D03 Fe₃Ga, Zn_Ga, on 1 of 8 sublattice sites by PBEsol+DMFT -> maximum PM-phase persistent d-shell moment 2.352 μB, largest instantaneous d-shell magnetic moment 2.629 μB
hexagonal Ge₂Mn₆P(10-10) surface [P-62m, #189], 10.9 Å thick by DFT-HSE06 -> DOS within ~0.2 eV of EF 0.447 states/eV per atom, spin polarisation of the electronic states near the Fermi level -29.72 %, largest local spin magnetic moment μ_spin 4.023 μB
monoclinic ordered As₂Te₀.₅S₂.₅ [Cm, #8] by TPSSh (remark: doubtful: it includes the strain energy of another functional's geometry) -> mixing energy relative to As₂Te₃ and As₂S₃ in the C2/m structure 9.794 meV/atom
tetragonal zirconium nickel silicide ZrNi₂Si₂ [I4/mmm, #139], Ti_Zr, on 1 of 5 sublattice sites by AM05 -> DOS within ~0.4 eV of EF 0.634 states/eV per atom
Pd6Sb2P [P-62m], (10-10) surface, 12.0 Å film by HSEsol -> work function φ 4.75 eV
hexagonal Hf₅Sn₃ intermetallic [P6₃/mcm, #193], Nb_Hf (8-fold site), on 1 of 20 sublattice sites by DFT-r2SCAN -> lattice parameter a 8.394 Å, lattice parameter c 5.690 Å, average distance from the impurity site to the 8 nearest atoms 2.897 Å, volumetric strain based on volume per atom -0.612 %
tetragonal TaNb₆ intermetallic [I4/mmm, #139], (100) face, 6.5 Å thick by DFT-r2SCAN (remark: doubtful: the cells may differ in a second way, such as a distortion that only some of them made, so their differences needn't come from the stated change) -> ⟨dNN⟩ 2.697 Å, slab thickness d between the centres of the outermost atoms 5.423 Å, shortest interatomic distance 2.490 Å
monoclinic ZrTi₄Ir intermetallic [C2/m, #12], (100) face, 12.1 Å thick by DFT-HSE06 -> calculated bandgap energy 0.00 eV
monoclinic PtS₂Se₄Ta₂ [C2/m, #12], 2D form, 2-layer by rev-vdW-DF2 -> DOS within ~0.2 eV of EF 0.167 states/eV per atom
Y4CuSn8 [Pmm2], Hf substituting for Y (site 3 of 4), 1 in 8 by DFT-PBEsol -> substitutional energy 1.25 eV
orthorhombic ordered Ta₀.₇₅Nb₀.₂₅W [Pmmm, #47], Sc_Ta (site 1 of 2), dopant: Sc, 16.7% by DFT-r2SCAN -> lattice parameter a 3.232 Å, b 4.599 Å, lattice parameter c 9.126 Å, average distance from the impurity site to the 8 nearest atoms 2.827 Å, volumetric strain based on volume per atom 0.924 %
WO3 [Pbcn], Ru substituting for W, 1 in 8 by DFT-PBEsol (remark: doubtful) -> substitutional energy 6.44 eV
Ti₅TaCo₆ intermetallic, thin film exposing the (010) face, ~12 Å slab cut parallel to {110} of the cubic parent structure, with Pt occupying the outermost Co sites by DFT-PBEsol (remark: doubtful) -> magnetic moment 0.03 μB/atom
tetragonal CoAg₃Zn₄ intermetallic [P4/mmm, #123] by MACE-MPA-0 (machine-learned potential) -> elastic stiffness coefficient c44 49.76 GPa, polycrystalline Poisson's ratio ν (Hill average) 0.350, aggregate compressional wave velocity VP 3.850 km s⁻¹, transverse acoustic velocity vT in polycrystalline form 1.851 km s⁻¹, θD from elastic constants 251.0 K
Ti2Ge [P63/mmc] by r2SCAN+D3(BJ)+SOC -> volume per atom 15.3 Å^3/atom
rhombohedral Ba₃GeO₉Si₂ [R-3m, #166] by SCAN+rVV10 (remark: doubtful: the cell and its end members may not have kept one structure) -> mixing energy relative to BaSiO₃ and BaGeO₃ in the R-3m structure 39.54 meV/atom